1. Co₂YSiC (Cmcm): r2SCAN band centre from the Fermi level (filled shells, C 2p) -4.26 eV
2. InSb2Te (P4/mmm): r2SCAN+rVV10 band centre from the Fermi level (filled shells, Sb 5p) -3.18 eV, electrons per atom (filled shells, Te 5s) 1.7, band centre from the Fermi level (filled shells, Te 5s) -11.72 eV, electrons per atom (filled shells, Te 5p) 4.2, band centre from the Fermi level (filled shells, Te 5p) -3.40 eV
3. rocksalt EuTe (Fm3̄m): r2SCAN+rVV10 band centre from the Fermi level (filled shells, Te 5p) -3.22 eV
4. ULiKSe₃ (P2₁/m): r2SCAN+rVV10 band centre from the Fermi level (filled shells, Se 4p) -2.73 eV
5. ordered SnTe₀.₂₅Se₀.₇₅ (Pm): r2SCAN+rVV10 band centre from the Fermi level (filled shells, Te 5p) -3.40 eV, electrons per atom (filled shells, Se 4p) 4.5, band centre from the Fermi level (filled shells, Se 4p) -3.65 eV
6. NpTe₃ (Cmcm): r2SCAN+rVV10 band centre from the Fermi level (filled shells, Te 5p) -2.87 eV
7. Y₃Sb₂Se (Immm): r2SCAN+rVV10 band centre from the Fermi level (filled shells, Se 4p) -4.80 eV
8. La3SbTe2 (C2/c): r2SCAN+rVV10 band centre from the Fermi level (filled shells, Sb 5p) -2.53 eV, electrons per atom (filled shells, Te 5s) 1.6, band centre from the Fermi level (filled shells, Te 5s) -12.18 eV, electrons per atom (filled shells, Te 5p) 4.4, band centre from the Fermi level (filled shells, Te 5p) -3.94 eV
9. NpSrAs₂ (R3̄m): r2SCAN+rVV10 band centre from the Fermi level (filled shells, As 4p) -1.46 eV
10. BiAgSbS₄ (Imma): r2SCAN+rVV10 band centre from the Fermi level (filled shells, Sb 5s) -9.18 eV, electrons per atom (filled shells, Sb 5p) 2.3, electrons per atom (filled shells, S 3p) 4.7, band centre from the Fermi level (filled shells, S 3p) -3.06 eV
11. AuAc₄S₇ (C2/m): r2SCAN+rVV10 band centre from the Fermi level (filled shells, S 3p) -2.81 eV
12. Y₃C₂Bi (P6₃/mmc): r2SCAN band centre from the Fermi level (filled shells, Bi 6p) -2.23 eV
13. In5Bi2 (C2/m): r2SCAN+rVV10 band centre from the Fermi level (filled shells, Bi 6p) -2.72 eV
14. Y3GeS2 (Immm): r2SCAN band centre from the Fermi level (filled shells, S 3p) -5.10 eV
15. Sc₃MnK₄Te₈ (R3̄m): r2SCAN+rVV10 band centre from the Fermi level (filled shells, Te 5s) -10.52 eV, electrons per atom (filled shells, Te 5p) 4.9, band centre from the Fermi level (filled shells, Te 5p) -2.09 eV
16. BaBi2CuS4 (Cmcm): r2SCAN+rVV10 band centre from the Fermi level (filled shells, Cu 3d) -2.95 eV, electrons per atom (filled shells, S 3p) 4.9, band centre from the Fermi level (filled shells, S 3p) -4.23 eV